Simulation summary

compound & space group & case & method & remark & substitution energy [eV] \\
\hline
WRuB4 & P-6m2 & V substituting for W, 1 in 4 & PET-MAD-S 1.6 (machine-learned potential) & - & 0.1 \\
ordered WSSe0.5Te0.5 & P3m1, trigonal & arsenic atom occupying a tellurium lattice site (As(Te)) (site 2 of 2), 1 in 6 & r2SCAN meta-GGA & doubtful: it includes the strain energy of another functional's geometry & 0.2 \\
orthorhombic PtSi & - & molybdenum atom occupying a platinum lattice site (Mo(Pt)), 1 in 16 & SOGGA & doubtful: it includes the strain energy of another functional's geometry & 0.7 \\
Cr3Si-type V3Ge & - & arsenic atom occupying a vanadium lattice site (As(V)), 1 in 24 & HSE06 hybrid DFT & - & -0.1 \\
Sr6AgCu & P-31c, trigonal & palladium atom occupying a silver lattice site (Pd(Ag)), 1 in 4 & r2SCAN meta-GGA & - & -1.0 \\
Th3P4-type La3Se4 & - & barium atom occupying a lanthanum lattice site (Ba(La)), 1 in 12 & DFT (PBEsol) & - & -0.1 \\
Na2CdBr4 & Cmmm, orthorhombic & rubidium atom occupying a sodium lattice site (Rb(Na)), 1 in 8 & r2SCAN meta-GGA & - & 0.0 \\
α-CdP2 & - & cobalt atom occupying a phosphorus lattice site (Co(P)) (site 2 of 2), 1 in 16 & DFT-LDA & doubtful: it includes the strain energy of another functional's geometry & 2.6 \\
BaPtGe3 & I4mm, tetragonal & palladium atom occupying a platinum lattice site (Pd(Pt)), 1 in 5 & DFT (PBEsol) & - & 0.3 \\
Sc2Pt2Ga & Immm, orthorhombic & germanium atom occupying a gallium lattice site (Ge(Ga)), 1 in 6 & PET-MAD-S 1.6 (machine-learned potential) & - & 0.3 \\
Ca3LaPd4 & P4/mmm, tetragonal & magnesium atom occupying a calcium lattice site (Mg(Ca)) (next to 6 Ca and 8 Pd), 1 in 12 & PET-OMAD-S (machine-learned potential) & - & 0.1 \\
chalcopyrite CuInSe2 & I-42d, tetragonal & mercury atom occupying a copper lattice site (Hg(Cu)), 1 in 8 & PET-OMAD-S (machine-learned potential) & - & 0.5 \\